When Co2HfGa (space group #123) (biaxial ε∥ = -1.5%, (001) plane) is calculated with r²SCAN, the strain normal to the (001) plane is 1.767 %.